First-principles data

compound  case  functional  remark  result
amorphous Si3N4 with 4.3 NH2 and 4.3 NH per nm²  reaction BuNH2 → C4H11N* (in which the surface's N-Si bond parts; BuNH2 = butylamine), 1.16 nm² cell, gas at 10 Pa  transition-state theory on HSE06-D3(BJ)//r²SCAN+rVV10  r2SCAN+rVV10 missed its lab check on sticking probabilities; its edge-sharing tetrahedra may be unusually reactive; one patch of a glass that a learned potential made; the slab has a lower form  Arrhenius activation energy of the surface reaction starting from the adsorbed state at 250 °C 1.01 eV; log10(k/s⁻¹) from the adsorbed state at 250 °C 3.5; log10 of the forward turnover frequency in s⁻¹ at 250 °C, neglecting the reverse reaction -3.1
amorphous SiO2 with 4.1×10¹⁴ OH/cm²  reaction O-H* + HfCl4 → O-HfCl3* + HCl, 1.45 nm² supercell, gas pressure 10 Pa  transition-state theory on ωB97M-V//r²SCAN+rVV10  r2SCAN+rVV10 missed its lab check on sticking probabilities; one patch of a glass that a learned potential made; the slab has a lower form  Arrhenius activation energy of the surface reaction starting from the adsorbed state at 250 °C 0.60 eV; log10(k/s⁻¹) from the adsorbed state at 250 °C 6.8; log10 of the backward rate constant (s⁻¹) at 250 °C 8.7; log10 of the reactive sticking probability at 250 °C 0.0
bare TiN(100)  reaction Mo(C6H6)2 → C12H11Mo* + H* (by C-H scission, on the surface's metal atoms) at a full inhibitor layer of aniline (bound by aniline → C6H6N* + ½ H2; 4.5 per nm²), 1.78 nm² cell, gas at 10 Pa  transition-state theory on optB88-vdW//r²SCAN+rVV10  not checked against measurements; a spectator ligand has slipped on or left its metal; with estimated vibrations  Arrhenius activation energy of the surface reaction starting from the adsorbed state at 250 °C 4.13 eV; log10(k/s⁻¹) from the adsorbed state at 250 °C -27.0
amorphous TiO2 with 4.1×10¹⁴ OH/cm²  reaction [C4H9O3P]H* + MoO2Cl2 → [C4H9O3P]MoO2Cl* + HCl at a full inhibitor layer of butylphosphonic acid (bound by BuPO3H2 + OH* → PC4H10O3* + H2O; 3.4 per nm²), 1.46 nm² supercell, gas pressure 10 Pa  transition-state theory on HSE06-D3(BJ)//r²SCAN+rVV10  not checked against measurements; from a constrained structure, not a true saddle; one patch of a glass that a learned potential made; the products lie above the transition state; with estimated vibrations  Arrhenius activation energy of the surface reaction starting from the adsorbed state at 400 °C 0.36 eV; log10(k/s⁻¹) from the adsorbed state at 400 °C 10.5; log10 of the reactive sticking probability at 400 °C -4.2
amorphous HfO2 surface with 6.7 OH groups per nm² following the reaction MoCl5 → MoCl4* + Cl*  reaction MoCl4* + H2 → MoHCl3* + HCl, 1.19 nm² supercell, gas pressure 10 Pa  transition-state theory on rev-vdW-DF2//r²SCAN+rVV10  not checked against measurements; one patch of a glass that a learned potential made  Arrhenius activation energy of the surface reaction starting from the adsorbed state at 250 °C 1.06 eV; log10(k/s⁻¹) from the adsorbed state at 250 °C 0.4; log10 of the backward rate constant (s⁻¹) at 250 °C 10.7; Arrhenius activation energy for desorption of the gaseous product at 250 °C 0.36 eV; log10 of the first-order rate constant for desorption of the gaseous product in s⁻¹ at 250 °C 11.6; log10 of the reactive sticking probability at 250 °C -13.3
bare Ru(0001)  reaction HfCp(NMe2)3 → C11H22HfN3* + H* (by C-H scission; HfCp(NMe2)3 = (cyclopentadienyl)tris(dimethylamido)hafnium) at a full inhibitor layer of benzotriazole (bound by benzotriazole → C6H5N3*; 1.9 per nm²), less one molecule per cell,, 1.57 nm² cell, gas at 10 Pa  transition-state theory on optB88-vdW//r²SCAN+rVV10  not checked against measurements; a spectator ligand has slipped on or left its metal; with estimated vibrations  Arrhenius activation energy of the surface reaction starting from the adsorbed state at 250 °C 0.52 eV; log10(k/s⁻¹) from the adsorbed state at 250 °C 8.1; log10 of the backward rate constant (s⁻¹) at 250 °C 6.8; log10 of the reactive sticking probability at 250 °C -2.2
clean (110) facet of W  reaction Al(iBu)3 → Al(iBu)2* + iBu* (Al(iBu)3 = triisobutylaluminium), 1.48 nm² supercell, gas pressure 10 Pa  transition-state theory on r²SCAN+rVV10  this method missed its lab check on sticking probabilities  Arrhenius activation energy of the surface reaction starting from the adsorbed state at 250 °C 0.09 eV; log10 A (s⁻¹), reaction from the adsorbed state, 250 °C 13.5; log10(k/s⁻¹) from the adsorbed state at 250 °C 12.7; log10 of the backward rate constant (s⁻¹) at 250 °C 4.8; log10 of the reactive sticking probability at 250 °C 0.0
Al2O3 (amorphous, bare surface)  reaction aniline → NHPh* + H* (by N-H scission), 1.11 nm² supercell, gas pressure 10 Pa  transition-state theory on rev-vdW-DF2//r²SCAN+rVV10  this method missed its lab check on sticking probabilities; one patch of a glass that a learned potential made  Arrhenius activation energy of the surface reaction starting from the adsorbed state at 250 °C 0.72 eV; log10(k/s⁻¹) from the adsorbed state at 250 °C 6.3; log10 of the backward rate constant (s⁻¹) at 250 °C 6.1; log10 of the forward turnover frequency in s⁻¹ at 250 °C, neglecting the reverse reaction 4.4
bare Cu(111)  reaction [C2H5O]* + MoO2Cl2 → Cl* + [C2H5O]MoO2Cl at a full inhibitor layer of ethanol (bound by EtOH → C2H5O* + ½ H2; 4.7 per nm²), 1.48 nm² cell, gas at 10 Pa  transition-state theory on rev-vdW-DF2//r²SCAN+rVV10  not checked against measurements; a higher saddle may lie on the way; with estimated vibrations  Arrhenius activation energy of the surface reaction starting from the adsorbed state at 400 °C 0.68 eV; log10(k/s⁻¹) from the adsorbed state at 400 °C 8.2; log10 of the backward rate constant (s⁻¹) at 400 °C 10.7; log10 of the reactive sticking probability at 400 °C -0.1